crystal; symmetry; functional; average volume per atom [Å^3/atom]
trigonal InBaSb; #156; rSCAN; 36.7